Relaxed structures from a DFT study of As substituting for Si at the coincidence interface of tetragonal MoSi2(110) with TiN(001)

They can include metastable forms and reference structures, such as a clean host or a free molecule. Learned potentials proposed many of the starting structures, and made any amorphous part.

A periodic cell (AsMo36N48Si71Ti48), relaxed in r2SCAN with the first 42 atoms held:
204
Lattice="9.0347 0 0 -2.2909 11.755 0 0 0 22.8702" pbc="T T T"
N 0.234 2.967 19.016
N 0.354 5.9 19.038
N 3.402 5.889 19.049
N 6.381 5.885 19.012
N 0.542 8.801 19.038
N 3.549 8.817 19.012
N 6.528 8.812 19.049
N 0.661 11.735 19.016
Ti 1.741 4.432 19.087
Ti 7.868 4.49 19.138
Ti 1.939 7.335 19.089
Ti -1.043 7.367 19.089
Ti 2.062 10.212 19.138
Ti -0.845 10.27 19.087
N 3.169 2.986 19.243
N 6.285 2.974 19.232
Ti 4.832 4.366 19.161
Ti 5.098 10.336 19.161
N -2.274 11.716 19.243
N 3.646 11.728 19.232
Ti 4.453 1.367 19.298
Ti 7.768 1.58 19.298
Ti 4.965 7.351 19.362
Ti 1.593 1.473 19.489
Mo 2.753 3.388 21.63
Mo -1.858 11.313 21.63
Si 2.808 0.728 21.701
Si 0.378 2.219 21.701
Mo 7.155 3.436 21.716
Si 0.463 4.779 21.66
Si 2.681 6.054 21.713
Si 7.207 6.079 21.724
Si 2.723 8.623 21.724
Si 7.25 8.648 21.713
Si 0.433 9.923 21.66
Mo 2.775 11.266 21.716
Si 7.232 0.849 21.844
Si 4.989 2.098 21.844
Si 4.942 4.861 21.774
Si 4.988 9.841 21.774
Mo 0.448 7.351 21.876
Mo 4.965 7.351 21.97
Si 6.103 0.146 1.122
Si 1.579 0.165 1.062
Mo 3.837 1.462 1.096
Mo 8.379 1.491 1.096
Si 1.603 2.788 1.063
Si 6.114 2.807 1.122
Si -0.695 4.1 1.074
Si 3.813 4.077 1.072
Mo 1.574 5.365 1.131
Si -0.677 6.703 1.119
Si 1.568 8.005 1.12
Mo -0.684 9.342 1.13
Si 1.586 10.607 1.073
Si 6.113 10.631 1.072
Mo 6.099 5.366 1.161
Si 3.817 6.704 1.166
Si 6.108 8.004 1.166
Mo 3.827 9.341 1.16
Si 2.727 0.827 3.369
Si 7.253 0.837 3.371
Si 0.451 2.131 3.37
Si 4.959 2.121 3.371
Mo 2.712 3.429 3.37
Mo 7.236 3.428 3.377
Si 0.46 4.748 3.37
Si 4.972 4.75 3.374
Si 2.686 6.039 3.39
Si 7.211 6.046 3.388
Mo 0.443 7.357 3.395
Mo 4.96 7.356 3.408
Si 2.71 8.667 3.386
Si 7.235 8.675 3.389
Si 0.427 9.966 3.368
Si 4.949 9.963 3.374
Mo -1.825 11.284 3.368
Mo 2.686 11.285 3.376
Si 1.583 0.174 5.625
Si 6.099 0.168 5.62
Mo 3.838 1.485 5.634
Mo 8.37 1.479 5.635
Si 1.592 2.791 5.628
Si 6.109 2.796 5.622
Si -0.688 4.091 5.627
Si 3.82 4.082 5.629
Mo 6.094 5.395 5.644
Si 1.556 8.005 5.648
Mo 3.822 9.322 5.643
Si 1.571 10.628 5.626
Si 6.098 10.636 5.628
Mo 1.574 5.394 5.657
Si -0.674 6.713 5.651
Si 3.84 6.712 5.662
Si 6.075 8.005 5.657
Mo -0.692 9.325 5.655
Si 2.734 0.828 7.918
Si 7.255 0.85 7.88
Si 0.436 2.141 7.919
Si 4.948 2.119 7.88
Mo 2.701 3.415 7.914
Mo 7.235 3.418 7.873
Si 0.46 4.749 7.921
Si 4.959 4.767 7.881
Si 7.214 6.05 7.911
Mo 0.435 7.362 7.922
Mo 4.955 7.364 7.916
Si 2.693 8.669 7.911
Si 7.242 8.686 7.939
Si 0.42 9.973 7.923
Si 4.952 9.959 7.869
Mo -1.819 11.306 7.91
Mo 2.676 11.307 7.868
Si 2.676 6.037 7.953
Si 6.125 0.12 10.017
Si 6.065 2.85 10.018
Mo 6.082 5.39 10.021
Mo 3.818 9.339 10.005
Si -0.759 4.14 10.119
Si 3.847 4.08 10.107
Si 1.624 10.578 10.111
Si 6.059 10.695 10.085
Si 1.542 0.243 10.17
Mo 3.911 1.453 10.206
Mo 8.29 1.527 10.211
Si 1.632 2.72 10.166
Mo 1.559 5.313 10.189
Si -0.616 6.682 10.217
Si 3.732 6.753 10.188
Si 1.539 8.012 10.234
Mo -0.679 9.402 10.194
As 6.089 7.963 10.327
Ti 0.615 11.687 12.45
Ti 0.282 3.01 12.465
Ti 0.051 0.004 12.608
N 4.525 1.418 12.593
N 7.699 1.518 12.593
Ti 3.137 2.927 12.623
Ti 6.371 3.065 12.634
Ti 3.572 11.629 12.643
N 1.793 4.498 12.711
Ti 3.423 5.842 12.656
N -0.89 10.199 12.723
N 1.596 1.47 12.829
N 4.8 4.372 12.826
N 7.859 4.447 12.809
Ti 0.358 5.901 12.838
Ti 6.425 5.97 12.783
Ti 3.515 8.715 12.754
Ti 0.547 8.797 12.844
Ti 6.545 8.839 12.782
N 2.08 10.25 12.809
N 5.149 10.315 12.822
N -1.072 7.346 12.851
N 4.964 7.343 12.905
N 1.985 7.351 12.854
N 2.996 0.007 14.832
N 6.015 0.021 14.832
N 9.032 0.009 14.829
Ti 1.592 1.474 14.803
Ti 4.604 1.472 14.799
Ti 7.622 1.466 14.8
N 0.196 2.936 14.829
N 3.194 2.932 14.828
N 6.21 2.919 14.832
Ti 1.803 4.405 14.889
Ti 4.805 4.383 14.856
Ti 7.791 4.371 14.871
N 0.369 5.877 14.868
N 3.381 5.859 14.851
N 6.386 5.864 14.857
Ti -1.064 7.346 14.921
Ti 1.978 7.348 14.912
Ti 4.951 7.335 14.892
N 0.535 8.82 14.87
N 3.549 8.832 14.854
N 6.553 8.835 14.863
Ti -0.885 10.312 14.903
Ti 2.145 10.318 14.867
Ti 5.118 10.313 14.866
Ti -0.004 0.024 17.012
Ti 3.012 0.047 17.015
Ti 6.01 0.029 17.023
N 1.594 1.473 17.006
N 4.603 1.476 17.047
N 7.621 1.468 17.045
Ti 0.176 2.899 17.013
Ti 3.194 2.921 17.009
Ti 6.212 2.914 17.029
N 1.79 4.402 17.005
N 4.793 4.386 17.044
N 7.81 4.396 17.026
Ti 0.368 5.871 16.961
Ti 3.417 5.888 17.024
Ti 6.365 5.884 17
N 1.961 7.342 17.018
N 4.965 7.349 17.035
N -1.06 7.356 17.022
Ti 0.533 8.83 16.963
Ti 3.566 8.81 17.003
Ti 6.515 8.809 17.011
N -0.89 10.298 17.009
N 2.123 10.303 17.025
N 5.138 10.313 17.047

A periodic cell (AsMo36N48Si71Ti48), relaxed in r2SCAN with the first 42 atoms held:
204
Lattice="9.0347 0 0 -2.2909 11.755 0 0 0 22.8702" pbc="T T T"
N 0.234 2.967 19.016
N 0.354 5.9 19.038
N 3.402 5.889 19.049
N 6.381 5.885 19.012
N 0.542 8.801 19.038
N 3.549 8.817 19.012
N 6.528 8.812 19.049
N 0.661 11.735 19.016
Ti 1.741 4.432 19.087
Ti 7.868 4.49 19.138
Ti 1.939 7.335 19.089
Ti -1.043 7.367 19.089
Ti 2.062 10.212 19.138
Ti -0.845 10.27 19.087
N 3.169 2.986 19.243
N 6.285 2.974 19.232
Ti 4.832 4.366 19.161
Ti 5.098 10.336 19.161
N -2.274 11.716 19.243
N 3.646 11.728 19.232
Ti 4.453 1.367 19.298
Ti 7.768 1.58 19.298
Ti 4.965 7.351 19.362
Ti 1.593 1.473 19.489
Mo 2.753 3.388 21.63
Mo -1.858 11.313 21.63
Si 2.808 0.728 21.701
Si 0.378 2.219 21.701
Mo 7.155 3.436 21.716
Si 0.463 4.779 21.66
Si 2.681 6.054 21.713
Si 7.207 6.079 21.724
Si 2.723 8.623 21.724
Si 7.25 8.648 21.713
Si 0.433 9.923 21.66
Mo 2.775 11.266 21.716
Si 7.232 0.849 21.844
Si 4.989 2.098 21.844
Si 4.942 4.861 21.774
Si 4.988 9.841 21.774
Mo 0.448 7.351 21.876
Mo 4.965 7.351 21.97
Si 6.105 0.145 1.123
Si 1.581 0.164 1.063
Mo 3.839 1.461 1.095
Mo 8.382 1.49 1.095
Si 1.605 2.787 1.063
Si 6.117 2.806 1.122
Si -0.692 4.099 1.075
Si 3.815 4.075 1.073
Mo 1.577 5.364 1.13
Si -0.674 6.702 1.12
Si 1.57 8.004 1.119
Mo -0.681 9.342 1.129
Si 1.588 10.607 1.074
Si 6.115 10.63 1.072
Mo 6.102 5.365 1.16
Si 3.82 6.703 1.166
Si 6.111 8.003 1.166
Mo 3.83 9.341 1.159
Si 2.731 0.825 3.369
Si 7.257 0.835 3.373
Si 0.456 2.129 3.37
Si 4.965 2.119 3.373
Mo 2.716 3.426 3.369
Mo 7.241 3.425 3.378
Si 0.464 4.745 3.372
Si 4.978 4.748 3.374
Si 2.692 6.037 3.387
Si 7.216 6.044 3.386
Mo 0.449 7.354 3.393
Mo 4.966 7.354 3.405
Si 2.715 8.665 3.387
Si 7.24 8.672 3.388
Si 0.432 9.963 3.371
Si 4.954 9.961 3.374
Mo -1.821 11.284 3.368
Mo 2.69 11.284 3.375
Si 1.589 0.169 5.627
Si 6.106 0.164 5.622
Mo 3.844 1.48 5.633
Mo 8.375 1.479 5.638
Si 1.598 2.786 5.628
Si 6.119 2.794 5.626
Si -0.682 4.088 5.632
Si 3.826 4.08 5.627
Mo 6.106 5.388 5.641
Si -0.666 6.712 5.65
Si 1.564 8.002 5.649
Mo 3.828 9.324 5.639
Si 1.577 10.623 5.627
Si 6.106 10.631 5.628
Mo 1.582 5.39 5.654
Si 3.848 6.711 5.656
Si 6.086 8.004 5.657
Mo -0.685 9.322 5.652
Si 2.743 0.82 7.92
Si 7.267 0.835 7.881
Si 0.447 2.134 7.925
Si 4.949 2.111 7.866
Mo 2.711 3.412 7.91
Mo 7.235 3.406 7.901
Si 0.474 4.753 7.914
Si 4.962 4.772 7.862
Si 7.228 6.059 7.909
Mo 0.449 7.362 7.915
Mo 4.969 7.361 7.89
Si 2.708 8.659 7.912
Si 4.966 9.947 7.869
Si 0.428 9.964 7.921
Mo -1.807 11.296 7.908
Mo 2.687 11.301 7.874
Si 2.692 6.048 7.958
Si 7.244 8.675 7.963
Si 6.162 0.061 10.025
Mo 6.097 5.405 9.998
Mo 3.841 9.317 10.017
Si 3.813 4.138 10.09
Si -0.681 4.194 10.102
Si 1.643 10.566 10.113
Si 6.087 10.619 10.085
Si 1.553 0.241 10.159
Mo 3.908 1.437 10.215
Mo 8.328 1.475 10.19
Si 1.654 2.721 10.173
As 6.086 2.862 10.165
Mo 1.57 5.349 10.171
Si -0.66 6.746 10.235
Si 3.832 6.767 10.214
Si 1.566 7.991 10.233
Si 6.109 7.955 10.211
Mo -0.668 9.398 10.202
Ti 0.271 3.017 12.421
Ti 0.617 11.686 12.437
Ti 0.051 0.023 12.626
N 4.526 1.423 12.592
N 7.7 1.52 12.601
Ti 3.132 2.931 12.628
Ti 3.571 11.63 12.606
N 1.785 4.489 12.74
Ti 3.4 5.84 12.724
Ti 6.418 5.973 12.71
Ti 3.503 8.714 12.713
Ti 6.525 8.854 12.708
N -0.895 10.196 12.696
N 1.589 1.473 12.831
Ti 6.335 3.038 12.759
N 4.794 4.371 12.829
N 7.844 4.44 12.832
Ti 0.351 5.894 12.839
N -1.085 7.337 12.847
N 1.971 7.349 12.845
Ti 0.544 8.794 12.835
N 2.072 10.247 12.818
N 5.142 10.324 12.825
N 4.963 7.345 12.89
N 2.992 0.004 14.83
N 6.014 0.021 14.837
N 9.03 0.007 14.828
Ti 1.59 1.47 14.807
Ti 4.588 1.458 14.807
Ti 7.627 1.467 14.819
N 0.192 2.936 14.846
N 3.193 2.931 14.833
N 3.547 8.831 14.847
N 6.55 8.835 14.849
N 6.205 2.919 14.859
Ti 1.781 4.388 14.897
Ti 4.809 4.397 14.87
Ti 7.797 4.386 14.873
N 0.365 5.88 14.868
N 3.376 5.864 14.856
N 6.379 5.866 14.852
Ti -1.085 7.341 14.91
Ti 1.972 7.354 14.91
Ti 4.966 7.351 14.868
N 0.528 8.818 14.864
Ti -0.889 10.306 14.889
Ti 2.145 10.319 14.861
Ti 5.115 10.308 14.852
Ti 3.01 0.042 17.015
Ti 6.01 0.027 17.039
Ti 9.029 0.022 17.005
N 1.593 1.471 17.008
N 4.6 1.474 17.047
Ti 0.174 2.897 17.02
Ti 3.187 2.919 17.013
Ti 6.21 2.914 17.002
N 1.787 4.402 17.009
N 4.791 4.388 17.05
N 7.808 4.399 17.029
Ti 0.366 5.872 16.962
Ti 3.416 5.891 17.016
Ti 6.366 5.89 17.012
N 1.959 7.343 17.017
N -1.065 7.357 17.016
N 4.965 7.351 17.023
Ti 0.529 8.826 16.96
Ti 3.564 8.814 17.009
Ti 6.514 8.812 17.016
N -0.893 10.296 17.002
N 2.123 10.301 17.022
N 5.136 10.311 17.042
N 7.619 1.466 17.054

A periodic cell (AsMo36N48Si71Ti48), relaxed in r2SCAN with the first 42 atoms held:
204
Lattice="9.0347 0 0 -2.2909 11.755 0 0 0 22.8702" pbc="T T T"
N 0.234 2.967 19.016
N 0.354 5.9 19.038
N 3.402 5.889 19.049
N 6.381 5.885 19.012
N 0.542 8.801 19.038
N 3.549 8.817 19.012
N 6.528 8.812 19.049
N 0.661 11.735 19.016
Ti 1.741 4.432 19.087
Ti 7.868 4.49 19.138
Ti 1.939 7.335 19.089
Ti -1.043 7.367 19.089
Ti 2.062 10.212 19.138
Ti -0.845 10.27 19.087
N 3.169 2.986 19.243
N 6.285 2.974 19.232
Ti 4.832 4.366 19.161
Ti 5.098 10.336 19.161
N -2.274 11.716 19.243
N 3.646 11.728 19.232
Ti 4.453 1.367 19.298
Ti 7.768 1.58 19.298
Ti 4.965 7.351 19.362
Ti 1.593 1.473 19.489
Mo 2.753 3.388 21.63
Mo -1.858 11.313 21.63
Si 2.808 0.728 21.701
Si 0.378 2.219 21.701
Mo 7.155 3.436 21.716
Si 0.463 4.779 21.66
Si 2.681 6.054 21.713
Si 7.207 6.079 21.724
Si 2.723 8.623 21.724
Si 7.25 8.648 21.713
Si 0.433 9.923 21.66
Mo 2.775 11.266 21.716
Si 7.232 0.849 21.844
Si 4.989 2.098 21.844
Si 4.942 4.861 21.774
Si 4.988 9.841 21.774
Mo 0.448 7.351 21.876
Mo 4.965 7.351 21.97
Si 6.115 0.132 1.121
Si 1.591 0.151 1.063
Mo 3.849 1.448 1.096
Mo 8.392 1.476 1.095
Si 1.615 2.774 1.062
Si 6.127 2.793 1.121
Si -0.682 4.087 1.074
Si 3.825 4.063 1.071
Mo 1.587 5.352 1.129
Si -0.664 6.689 1.12
Si 1.58 7.991 1.12
Mo -0.671 9.328 1.131
Si 1.598 10.594 1.074
Si 6.125 10.617 1.073
Mo 6.111 5.353 1.159
Si 3.83 6.691 1.167
Si 6.121 7.99 1.165
Mo 3.84 9.328 1.161
Si 2.75 0.801 3.371
Si 7.277 0.811 3.371
Si 0.475 2.105 3.369
Si 4.982 2.095 3.37
Mo 2.735 3.403 3.368
Mo 7.26 3.402 3.375
Si 0.484 4.722 3.371
Si 4.995 4.724 3.371
Si 2.71 6.013 3.388
Si 7.235 6.021 3.387
Mo 0.468 7.331 3.397
Mo 4.985 7.331 3.406
Si 2.734 8.641 3.388
Si 7.259 8.648 3.39
Si 0.451 9.939 3.371
Si 4.973 9.937 3.374
Mo -1.801 11.258 3.37
Mo 2.709 11.26 3.376
Si 1.617 0.133 5.63
Si 6.134 0.129 5.619
Mo 3.872 1.446 5.634
Mo 8.405 1.441 5.632
Si 1.628 2.752 5.627
Si 6.142 2.756 5.615
Si 3.854 4.045 5.627
Si -0.652 4.053 5.624
Mo 6.129 5.355 5.639
Mo 3.857 9.287 5.643
Si 1.605 10.59 5.626
Si 6.134 10.597 5.631
Mo 1.612 5.357 5.657
Si -0.634 6.678 5.656
Si 3.874 6.674 5.657
Si 1.594 7.967 5.651
Si 6.113 7.969 5.658
Mo -0.654 9.283 5.659
Si 2.778 0.779 7.922
Si 7.301 0.796 7.875
Si 0.483 2.087 7.914
Si 4.993 2.07 7.88
Mo 2.747 3.368 7.913
Mo 7.282 3.367 7.863
Si 0.517 4.698 7.918
Si 5.003 4.716 7.87
Si 7.251 5.997 7.889
Mo 0.485 7.301 7.941
Mo 5.001 7.316 7.899
Si 2.749 8.623 7.912
Si 0.465 9.921 7.924
Si 5.002 9.911 7.876
Mo -1.776 11.257 7.914
Mo 2.721 11.259 7.87
Si 2.729 5.992 7.971
Si 7.277 8.63 7.966
Si 6.192 0.07 10.013
Si 6.121 2.794 10.016
Mo 6.134 5.322 10.003
Mo 3.885 9.299 10.026
Si -0.693 4.026 10.078
Si 3.913 4.039 10.095
Si 1.676 10.55 10.123
Si 6.132 10.583 10.118
Si 1.584 0.179 10.175
Mo 3.96 1.408 10.228
Mo 8.345 1.445 10.182
Si 1.682 2.656 10.159
Mo 1.652 5.236 10.221
Si 3.873 6.693 10.206
Si 6.089 7.91 10.209
Si 1.685 8.014 10.224
Mo -0.61 9.324 10.165
As -0.581 6.668 10.314
Ti 0.272 3.024 12.422
Ti 0.613 11.704 12.502
N 4.514 1.433 12.594
N 7.686 1.536 12.597
Ti 3.117 2.952 12.581
Ti 6.49 8.876 12.592
Ti 3.552 11.644 12.608
Ti 0.035 0.034 12.669
Ti 6.351 3.082 12.654
N 1.768 4.518 12.693
N -0.908 10.224 12.734
N 1.581 1.494 12.829
N 4.772 4.397 12.81
N 7.838 4.468 12.805
Ti 0.322 5.917 12.845
Ti 3.377 5.865 12.755
Ti 6.385 6.003 12.766
N 1.946 7.369 12.835
Ti 3.487 8.74 12.76
Ti 0.519 8.813 12.849
N 2.064 10.263 12.808
N -1.123 7.386 12.902
N 4.948 7.37 12.888
N 5.123 10.347 12.851
N 2.984 0.019 14.827
N 6.004 0.036 14.836
N 9.019 0.025 14.837
Ti 1.587 1.486 14.807
Ti 4.595 1.492 14.797
Ti 7.606 1.483 14.805
N 3.181 2.946 14.822
N 6.197 2.936 14.832
N 0.182 2.951 14.834
Ti 1.772 4.4 14.896
Ti 4.795 4.397 14.858
Ti 7.778 4.393 14.864
N 0.348 5.891 14.87
N 3.366 5.877 14.854
N 6.367 5.879 14.853
Ti -1.099 7.368 14.921
Ti 1.95 7.361 14.913
Ti 4.954 7.374 14.883
N 0.518 8.834 14.871
N 3.533 8.845 14.855
N 6.533 8.852 14.864
Ti -0.919 10.301 14.894
Ti 2.137 10.338 14.87
Ti 5.116 10.325 14.857
Ti 6.004 0.037 17.042
Ti 9.026 0.032 17.002
Ti 3.009 0.053 17.011
N 1.59 1.48 17.007
N 4.596 1.483 17.042
N 7.613 1.476 17.05
Ti 0.169 2.906 17.014
Ti 3.184 2.925 17.014
Ti 6.205 2.922 17.015
N 1.781 4.409 17.002
N 4.785 4.392 17.043
N 7.802 4.404 17.025
Ti 0.359 5.875 16.962
Ti 3.408 5.895 17.008
Ti 6.359 5.896 17.003
N 1.952 7.349 17.018
N -1.071 7.364 17.023
N 4.96 7.357 17.032
Ti 0.523 8.834 16.963
Ti 3.558 8.821 17.002
Ti 6.502 8.815 17.034
N -0.9 10.303 17.01
N 2.117 10.31 17.025
N 5.131 10.318 17.047

A periodic cell (AsMo36N48Si71Ti48), relaxed in r2SCAN with the first 42 atoms held:
204
Lattice="9.0347 0 0 -2.2909 11.755 0 0 0 22.8702" pbc="T T T"
N 0.234 2.967 19.016
N 0.354 5.9 19.038
N 3.402 5.889 19.049
N 6.381 5.885 19.012
N 0.542 8.801 19.038
N 3.549 8.817 19.012
N 6.528 8.812 19.049
N 0.661 11.735 19.016
Ti 1.741 4.432 19.087
Ti 7.868 4.49 19.138
Ti 1.939 7.335 19.089
Ti -1.043 7.367 19.089
Ti 2.062 10.212 19.138
Ti -0.845 10.27 19.087
N 3.169 2.986 19.243
N 6.285 2.974 19.232
Ti 4.832 4.366 19.161
Ti 5.098 10.336 19.161
N -2.274 11.716 19.243
N 3.646 11.728 19.232
Ti 4.453 1.367 19.298
Ti 7.768 1.58 19.298
Ti 4.965 7.351 19.362
Ti 1.593 1.473 19.489
Mo 2.753 3.388 21.63
Mo -1.858 11.313 21.63
Si 2.808 0.728 21.701
Si 0.378 2.219 21.701
Mo 7.155 3.436 21.716
Si 0.463 4.779 21.66
Si 2.681 6.054 21.713
Si 7.207 6.079 21.724
Si 2.723 8.623 21.724
Si 7.25 8.648 21.713
Si 0.433 9.923 21.66
Mo 2.775 11.266 21.716
Si 7.232 0.849 21.844
Si 4.989 2.098 21.844
Si 4.942 4.861 21.774
Si 4.988 9.841 21.774
Mo 0.448 7.351 21.876
Mo 4.965 7.351 21.97
Si 1.568 0.18 1.061
Si 6.091 0.161 1.12
Mo 3.825 1.478 1.093
Mo 8.368 1.506 1.093
Si 1.591 2.802 1.063
Si 6.102 2.821 1.12
Si -0.706 4.114 1.073
Si 3.802 4.091 1.072
Mo 1.563 5.38 1.127
Si -0.689 6.718 1.118
Si 1.556 8.02 1.119
Mo -0.695 9.357 1.124
Si 1.574 10.622 1.073
Si 6.101 10.646 1.07
Mo 6.087 5.38 1.157
Si 3.805 6.719 1.163
Si 6.097 8.019 1.165
Mo 3.815 9.356 1.155
Si 2.704 0.856 3.367
Si 7.231 0.865 3.368
Si 4.937 2.149 3.371
Si 0.43 2.159 3.37
Mo 2.69 3.455 3.367
Mo 7.214 3.454 3.372
Si 0.437 4.775 3.365
Si 4.95 4.777 3.372
Si 2.665 6.067 3.384
Si 7.189 6.074 3.382
Mo 0.422 7.384 3.388
Mo 4.939 7.385 3.398
Si 2.689 8.695 3.382
Si 7.213 8.703 3.384
Si 0.404 9.994 3.368
Si 4.928 9.991 3.37
Mo -1.847 11.314 3.361
Mo 2.663 11.314 3.371
Si 1.551 0.214 5.623
Si 6.068 0.208 5.615
Mo 3.805 1.527 5.632
Mo 8.338 1.518 5.631
Si 1.558 2.833 5.631
Si 6.076 2.835 5.621
Si -0.721 4.131 5.618
Si 3.785 4.124 5.63
Mo 1.542 5.432 5.643
Mo 6.063 5.434 5.633
Si -0.71 6.756 5.643
Si 3.809 6.753 5.648
Si 1.521 8.047 5.644
Mo -0.729 9.373 5.641
Mo 3.792 9.365 5.631
Si 1.539 10.668 5.621
Si 6.066 10.676 5.621
Si 6.047 8.048 5.651
Si 2.696 0.88 7.92
Si 7.218 0.897 7.877
Si 0.394 2.192 7.913
Si 4.907 2.17 7.88
Mo 2.666 3.47 7.93
Mo 7.189 3.466 7.863
Si 0.401 4.812 7.898
Si 4.923 4.826 7.859
Si 2.633 6.113 7.927
Si 7.167 6.105 7.917
Mo 0.383 7.44 7.886
Mo 4.916 7.415 7.89
Si 2.655 8.724 7.898
Si 0.373 10.022 7.909
Si 4.916 10.009 7.861
Mo -1.856 11.355 7.909
Mo 2.638 11.352 7.861
Si 7.191 8.733 7.959
Si 6.083 0.176 10.012
Si 6.057 2.868 10.016
Mo 6.022 5.432 10.037
Mo 3.79 9.413 10.002
Si -0.794 4.227 10.128
Mo 1.445 5.471 10.059
Si 1.586 10.626 10.085
Si 6.024 10.688 10.083
Si 1.508 0.308 10.159
Mo 3.87 1.485 10.183
Mo 8.254 1.547 10.227
Si 1.503 2.799 10.159
Si -0.742 6.778 10.222
Si 3.719 6.922 10.176
Si 6.052 8.014 10.191
Si 1.477 8.061 10.191
Mo -0.736 9.464 10.221
As 3.727 4.139 10.265
Ti 3.449 5.769 12.449
Ti 0.622 11.675 12.413
Ti 0.296 3 12.478
Ti 0.076 0.002 12.59
N 4.543 1.402 12.607
N 7.718 1.513 12.599
Ti 6.389 3.047 12.604
Ti 3.574 11.61 12.649
Ti 3.521 8.662 12.727
Ti 6.552 8.841 12.723
N -0.874 10.173 12.671
Ti 3.182 2.892 12.785
N 7.879 4.423 12.809
Ti 0.433 5.873 12.806
Ti 6.448 5.947 12.751
N -1.048 7.307 12.833
N 2.013 7.3 12.836
Ti 0.561 8.775 12.829
N 2.091 10.231 12.8
N 5.162 10.296 12.805
N 1.612 1.45 12.851
N 4.832 4.344 12.895
N 1.843 4.415 12.875
N 4.974 7.312 12.88
Ti 1.59 1.442 14.827
Ti 4.626 1.443 14.833
Ti 7.634 1.452 14.804
N 0.204 2.918 14.849
N 6.224 2.905 14.848
N 3.561 8.811 14.844
N 6.566 8.816 14.84
Ti 5.131 10.293 14.844
N -2.286 11.744 14.822
N 0.715 11.74 14.843
N 3.737 11.753 14.829
N 3.211 2.908 14.876
Ti 1.806 4.394 14.9
Ti 4.829 4.391 14.872
Ti 7.811 4.365 14.876
N 3.401 5.846 14.884
N 0.385 5.862 14.863
N 6.404 5.853 14.856
Ti -1.054 7.327 14.901
Ti 2 7.316 14.91
Ti 4.976 7.323 14.866
N 0.549 8.799 14.854
Ti -0.881 10.289 14.888
Ti 2.151 10.296 14.853
Ti 0.001 0.014 17.012
Ti 3.019 0.035 17.016
Ti 6.018 0.015 17.014
N 1.597 1.461 17.016
N 7.626 1.458 17.044
Ti 0.175 2.886 17.02
Ti 3.197 2.91 17.002
N 1.798 4.396 17.031
N 7.814 4.39 17.03
Ti 0.375 5.868 16.968
Ti 3.432 5.887 17.04
Ti 6.377 5.882 17.005
N 1.969 7.336 17.017
N 4.971 7.342 17.025
N -1.053 7.35 17.012
Ti 0.538 8.82 16.951
Ti 3.571 8.799 17.002
Ti 6.523 8.8 17.007
N -0.885 10.286 16.999
N 2.128 10.29 17.02
N 5.145 10.302 17.039
N 4.611 1.465 17.058
Ti 6.22 2.905 17.053
N 4.804 4.382 17.059
